DFT results

Formula & Case & Method & Remark & Result \\
\hline
amorphous In-Zn oxide (In:Zn = 5:1) & O atom (bonded to 4 In; 2.63 Å from the defect) at an O vacancy holding two H (charge +2; as one H on metal and a hydroxyl; the missing O was bonded to 3 In; nearest metals In at 1.9 Å, In at 2.2 Å, In at 2.7 Å, In at 3.1 Å and In at 3.3 Å) & r2SCAN & such values missed their lab check; a learned potential made the glass & quadrupole coupling C_Q of ¹⁷O 1.70 MHz; field-gradient asymmetry η 0.59 \\
amorphous In-Ga-Zn oxide (In:Ga:Zn = 3:1:1) & O atom (bonded to 2 In and 2 Zn; 2.61 Å from the defect) at interstitial H (charge -1; as a hydroxyl; nearest metals Zn at 2.3 Å, In at 2.5 Å, Zn at 2.5 Å, In at 2.7 Å and In at 3.0 Å) & LAK on r2SCAN geometries & such values missed their lab check; a learned potential made the glass; metals trap two of the electrons, and in HSE06 such forms are almost never as stable as charge +1 & quadrupole coupling C_Q of ¹⁷O 2.73 MHz \\
a-In–Ga–Zn–O with cation ratio In:Ga:Zn = 2:1:3 & O atom (bonded to 1 In and 2 Ga; 3.11 Å from the defect) at an O vacancy (charge +2; the missing O was bonded to 2 Ga and 1 Zn; nearest metals Ga at 1.4 Å, Zn at 2.2 Å, Ga at 2.5 Å, Zn at 2.7 Å and Zn at 2.8 Å) & r2SCAN & such values missed their lab check; a learned potential made the glass; includes a lasting rearrangement of the glass & quadrupole coupling C_Q of ¹⁷O 4.64 MHz; field-gradient asymmetry η 0.34 \\
a-In–Ga–Zn–O with cation ratio In:Ga:Zn = 10:1:1 & O atom (bonded to 3 In; 3.21 Å from the defect) at interstitial H (charge -1; as H on metal; nearest metals Zn at 1.8 Å, In at 1.9 Å, In at 2.9 Å, In at 3.3 Å and In at 3.4 Å) & HSE06 on r2SCAN geometries & such values missed their lab check; a learned potential made the glass; the structure isn't a minimum in HSE06; usually not the lowest form at this charge & quadrupole coupling C_Q of ¹⁷O 5.97 MHz \\
a-In–Ga–Zn–O with cation ratio In:Ga:Zn = 3:2:1 & O atom (bonded to 3 In; 2.13 Å from the defect) at interstitial H (charge +1; as a hydroxyl; nearest metals In at 2.5 Å, In at 2.5 Å, In at 2.6 Å, In at 3.1 Å and Ga at 3.3 Å) & r2SCAN & such values missed their lab check; a learned potential made the glass & quadrupole coupling C_Q of ¹⁷O -5.05 MHz; field-gradient asymmetry η 0.81 \\
a-In–Ga–Zn–O with cation ratio In:Ga:Zn = 5:1:6 & O atom (bonded to 1 In, 1 Ga and 2 Zn; 3.42 Å from the defect) at an O vacancy holding one H (charge +1; as H on metal; the missing O was bonded to 4 Zn; nearest metals Zn at 1.9 Å, Zn at 1.9 Å, Zn at 1.9 Å, Zn at 2.2 Å and Ga at 3.4 Å) & r2SCAN & such values missed their lab check; a learned potential made the glass & quadrupole coupling C_Q of ¹⁷O -1.38 MHz; field-gradient asymmetry η 0.86 \\
amorphous InGaO_x (In/Ga = 3/1) & O atom (bonded to 4 In at 2.14 to 2.25 Å), no defects, quench #6 & r2SCAN & such values missed their lab check; a learned potential made the glass & quadrupole coupling C_Q of ¹⁷O -1.96 MHz; field-gradient asymmetry η 0.86 \\
a-In–Ga–Zn–O with cation ratio In:Ga:Zn = 2:1:2 & O atom (bonded to 2 In and 1 Ga; 3.44 Å from the defect) at interstitial H (charge -1; as a hydroxyl; nearest metals Ga at 2.3 Å, Ga at 2.5 Å, Ga at 2.6 Å, Zn at 2.6 Å and In at 2.6 Å) & LAK on r2SCAN geometries & such values missed their lab check; a learned potential made the glass; metals trap two of the electrons, and in HSE06 such forms are almost never as stable as charge +1; includes a lasting rearrangement of the glass & quadrupole coupling C_Q of ¹⁷O 4.61 MHz \\
a-In–Ga–Zn–O with cation ratio In:Ga:Zn = 1:1:4 & O atom (bonded to 2 In and 2 Zn at 2.04 to 2.22 Å), no defects, quench #5 & HSE06 on r2SCAN geometries & such values missed their lab check; a learned potential made the glass & quadrupole coupling C_Q of ¹⁷O -2.94 MHz \\
amorphous InGaO_x (In/Ga = 1/5) & O atom (bonded to 1 In and 2 Ga; 3.94 Å from the defect) at interstitial H (charge +1; as a hydroxyl; nearest metals Ga at 2.4 Å, Ga at 2.5 Å, Ga at 2.6 Å, Ga at 3.0 Å and Ga at 3.4 Å) & r2SCAN & such values missed their lab check; a learned potential made the glass & quadrupole coupling C_Q of ¹⁷O 6.47 MHz; field-gradient asymmetry η 0.36 \\
a-In–Ga–Zn–O with cation ratio In:Ga:Zn = 1:4:1 & O atom (bonded to 3 Ga at 1.83 to 1.97 Å) (the lower in coupling of 2 such), no defects, quench #7 & HSE06 on r2SCAN geometries & such values missed their lab check; a learned potential made the glass & quadrupole coupling C_Q of ¹⁷O 3.81 MHz \\
amorphous GaZnO_x (Ga/Zn = 1/1) & O atom (bonded to 1 Ga and 3 Zn; 3.24 Å from the defect) at an O vacancy with one H 2.2 Å away (charge -1; as H on metal; the missing O was bonded to 1 Ga and 3 Zn; the metals nearest to the vacant site are Zn at 1.5 Å, Zn at 1.9 Å, Zn at 2.1 Å, Ga at 2.3 Å and Ga at 3.4 Å) & LAK on r2SCAN geometries & such values missed their lab check; a learned potential made the glass; the structure isn't a minimum in HSE06; metals trap two of the electrons & quadrupole coupling C_Q of ¹⁷O -3.45 MHz \\
a-In–Ga–Zn–O with cation ratio In:Ga:Zn = 1:2:1 & O atom (bonded to 1 In, 1 Ga and 1 Zn; 3.06 Å from the defect) at an O vacancy holding one H (charge +1; as H on metal; the missing O was bonded to 2 In and 1 Ga; nearest metals Ga at 1.9 Å, In at 2.3 Å, In at 2.3 Å, Zn at 3.0 Å and In at 3.7 Å) & HSE06 on r2SCAN geometries & such values missed their lab check; a learned potential made the glass & quadrupole coupling C_Q of ¹⁷O 5.41 MHz \\
amorphous Ga-Zn oxide (Ga:Zn = 2:1) & O atom (bonded to 2 Ga and 1 Zn; 3.57 Å from the defect) at an O vacancy holding two H (charge 0; as two H on metals; the missing O was bonded to 2 Ga and 2 Zn; nearest metals Zn at 1.7 Å, Ga at 2.0 Å, Ga at 2.2 Å, Zn at 2.4 Å and Zn at 3.5 Å) & r2SCAN & such values missed their lab check; a learned potential made the glass & quadrupole coupling C_Q of ¹⁷O 5.08 MHz; field-gradient asymmetry η 0.21 \\
amorphous Ga$_{2}$O$_{3}$ & O atom (bonded to 3 Ga at 1.82 to 2.15 Å), no defects, quench #7 & r2SCAN & such values missed their lab check; a learned potential made the glass & quadrupole coupling C_Q of ¹⁷O 5.85 MHz; field-gradient asymmetry η 0.71 \\
amorphous In-Zn oxide (In:Zn = 1:1) & O atom (bonded to 1 In and 3 Zn at 1.99 to 2.18 Å), defect-free, quenched sample 6 & r2SCAN & such values missed their lab check; a learned potential made the glass & quadrupole coupling C_Q of ¹⁷O 3.33 MHz; field-gradient asymmetry η 0.74 \\
a-In–Ga–Zn–O with cation ratio In:Ga:Zn = 2:1:1 & O atom (bonded to 4 In; 3.32 Å from the defect) at two interstitial H from a split H2 (charge 0; as one H on metal and a hydroxyl; the metals nearest to either H are In at 1.7 Å, Zn at 2.5 Å, Ga at 2.6 Å, In at 2.6 Å and Ga at 3.0 Å) & r2SCAN & such values missed their lab check; a learned potential made the glass; the structure isn't a minimum in HSE06 & quadrupole coupling C_Q of ¹⁷O 1.99 MHz; field-gradient asymmetry η 0.65 \\
amorphous InZnO_x (In/Zn = 1/3) & O atom (neighbours Zn at 1.95 Å (which has 3 O), Zn at 1.98 Å (4 O), Zn at 2.10 Å (3 O), In at 2.22 Å (6 O), Zn at 2.41 Å (4 O); 2.23 Å from the defect) at an O vacancy with one H 3.7 Å away (charge -1; as H on metal; the missing O was bonded to 4 Zn; the metals nearest to the vacant site are Zn at 1.3 Å, Zn at 1.7 Å, Zn at 1.7 Å, Zn at 2.8 Å and In at 3.3 Å) & HSE06 on r2SCAN geometries & such values missed their lab check; a learned potential made the glass; it may ionize in a larger cell; metals trap two of the electrons, and in HSE06 such forms are almost never as stable as charge +1; includes a lasting rearrangement of the glass; the sign means little, as η is near 1 & quadrupole coupling C_Q of ¹⁷O -1.94 MHz; field-gradient asymmetry η 0.91 \\
amorphous InGaO_x (In/Ga = 2/1) & O atom (bonded to 4 In; 3.99 Å from the defect) at interstitial H (charge -1; as H on metal; nearest metals Ga at 1.6 Å, In at 2.1 Å, In at 2.6 Å, In at 3.2 Å and In at 3.5 Å) & LAK on r2SCAN geometries & such values missed their lab check; a learned potential made the glass; usually not the lowest form at this charge & quadrupole coupling C_Q of ¹⁷O 4.17 MHz \\
amorphous In-Zn oxide (In:Zn = 1:5) & O atom (bonded to 4 Zn; 3.93 Å from the defect) at interstitial H (charge -1; as a hydroxyl; nearest metals Zn at 2.4 Å, Zn at 2.4 Å, Zn at 2.6 Å, Zn at 2.8 Å and In at 2.9 Å) & r2SCAN & such values missed their lab check; a learned potential made the glass; it may ionize in a larger cell; metals trap two of the electrons, and in HSE06 such forms are almost never as stable as charge +1 & quadrupole coupling C_Q of ¹⁷O 5.14 MHz; field-gradient asymmetry η 0.21 \\
amorphous GaZnO_x (Ga/Zn = 1/5) & O atom (bonded to 4 Zn; 2.70 Å from the defect) at interstitial H (charge +1; as a hydroxyl; nearest metals Zn at 2.3 Å, Zn at 2.5 Å, Zn at 2.5 Å, Zn at 2.6 Å and Zn at 2.7 Å) & r2SCAN & such values missed their lab check; a learned potential made the glass & quadrupole coupling C_Q of ¹⁷O -1.09 MHz; field-gradient asymmetry η 0.75 \\
amorphous In-Zn oxide (In:Zn = 2:1) & O atom (bonded to 3 In and 1 Zn at 2.02 to 2.19 Å), defect-free, quenched sample 6 & HSE06 on r2SCAN geometries & such values missed their lab check; a learned potential made the glass; the sign means little, as η is near 1 & quadrupole coupling C_Q of ¹⁷O -1.78 MHz \\
amorphous In-Ga oxide (In:Ga = 1:2) & O atom (bonded to 2 In and 1 Ga; 2.67 Å from the defect) at an O vacancy (charge +2; the missing O was bonded to 2 In and 2 Ga; nearest metals Ga at 2.3 Å, In at 2.4 Å, Ga at 2.4 Å, In at 2.4 Å and Ga at 3.3 Å) & HSE06 on r2SCAN geometries & such values missed their lab check; a learned potential made the glass & quadrupole coupling C_Q of ¹⁷O 4.41 MHz \\
amorphous InGaO_x (In/Ga = 1/1) & O atom (bonded to 2 In and 1 Ga at 1.83 to 2.22 Å), no defects, quench #5 & HSE06 on r2SCAN geometries & such values missed their lab check; a learned potential made the glass & quadrupole coupling C_Q of ¹⁷O 5.61 MHz \\
amorphous GaZnO_x (Ga/Zn = 5/1) & O atom (bonded to 3 Ga; 3.43 Å from the defect) at an O vacancy (charge +2; the missing O was bonded to 3 Ga; nearest metals Ga at 1.8 Å, Ga at 2.0 Å, Ga at 2.4 Å, Ga at 3.2 Å and Ga at 3.2 Å) & r2SCAN & such values missed their lab check; a learned potential made the glass & quadrupole coupling C_Q of ¹⁷O 4.34 MHz; field-gradient asymmetry η 0.81 \\
a-InGaZnO$_{4}$ model prepared by cooling at 3 K/ps & O atom (bonded to 2 In and 2 Ga; 3.26 Å from the defect) at interstitial H (charge +1; as a hydroxyl; nearest metals Ga at 2.4 Å, Zn at 2.5 Å, In at 2.9 Å, Zn at 3.0 Å and Ga at 3.3 Å) & HSE06 on r2SCAN geometries & such values missed their lab check; a learned potential made the glass; the sign means little, as η is near 1 & quadrupole coupling C_Q of ¹⁷O 2.49 MHz \\
amorphous In-Ga-Zn oxide (In:Ga:Zn = 5:1:3) & O atom (bonded to 4 In; 2.60 Å from the defect) at interstitial H (charge -1; as H on metal; nearest metals Zn at 1.7 Å, In at 1.9 Å, Zn at 2.6 Å, In at 3.2 Å and In at 3.3 Å) & HSE06 on r2SCAN geometries & such values missed their lab check; a learned potential made the glass; usually not the lowest form at this charge; includes a lasting rearrangement of the glass & quadrupole coupling C_Q of ¹⁷O 2.65 MHz \\
amorphous InZnO_x (In/Zn = 1/2) & O atom (bonded to 1 In and 3 Zn; 3.31 Å from the defect) at interstitial H (charge -1; as a hydroxyl; nearest metals Zn at 2.3 Å, Zn at 2.5 Å, In at 2.6 Å, In at 2.6 Å and In at 2.8 Å) & LAK on r2SCAN geometries & such values missed their lab check; a learned potential made the glass; it may ionize in a larger cell; metals trap two of the electrons, and in HSE06 such forms are almost never as stable as charge +1; includes a lasting rearrangement of the glass & quadrupole coupling C_Q of ¹⁷O 1.46 MHz \\
a-In–Ga–Zn–O with cation ratio In:Ga:Zn = 3:1:2 & O atom (bonded to 3 In and 1 Zn; 2.65 Å from the defect) at an O vacancy (charge +2; the missing O was bonded to 2 In and 1 Zn; nearest metals Zn at 2.2 Å, In at 2.3 Å, In at 2.4 Å, Zn at 2.7 Å and In at 3.0 Å) & LAK on r2SCAN geometries & such values missed their lab check; a learned potential made the glass; includes a lasting rearrangement of the glass & quadrupole coupling C_Q of ¹⁷O 3.08 MHz \\
amorphous GaZnO_x (Ga/Zn = 1/2) & O atom (bonded to 2 Ga and 1 Zn at 1.87 to 1.98 Å), no defects, quench #4 & r2SCAN & such values missed their lab check; a learned potential made the glass & quadrupole coupling C_Q of ¹⁷O 3.78 MHz; field-gradient asymmetry η 0.60 \\
a-In–Ga–Zn–O with cation ratio In:Ga:Zn = 2:3:1 & O atom (bonded to 2 In and 2 Ga; 3.12 Å from the defect) at an O vacancy holding one H (charge +1; as H on metal; the missing O was bonded to 2 Ga and 1 Zn; nearest metals Ga at 1.7 Å, Ga at 1.7 Å, Zn at 2.6 Å, Ga at 3.5 Å and Zn at 3.5 Å) & r2SCAN & such values missed their lab check; a learned potential made the glass; includes a lasting rearrangement of the glass & quadrupole coupling C_Q of ¹⁷O 3.16 MHz; field-gradient asymmetry η 0.60 \\
a-In–Ga–Zn–O with cation ratio In:Ga:Zn = 4:2:3 & O atom (bonded to 1 Ga and 3 Zn; 3.30 Å from the defect) at an O vacancy holding one H (charge -1; as H on metal; the missing O was bonded to 1 In, 1 Ga and 2 Zn; nearest metals Ga at 1.7 Å, Zn at 1.9 Å, Zn at 1.9 Å, In at 2.6 Å and Ga at 3.2 Å) & LAK on r2SCAN geometries & such values missed their lab check; a learned potential made the glass; metals trap two of the electrons, and in HSE06 such forms are almost never as stable as charge +1 & quadrupole coupling C_Q of ¹⁷O 2.41 MHz \\